Simulation summary

Ta11Cr [Cmmm, no. 65] by DFT (PBEsol) → cell volume per atom 17.2 Å³ per atom
MgPd4O8 [R-3m, no. 166] by PET-OMat-S (machine-learned potential) → cell volume per atom 12.9 Å³ per atom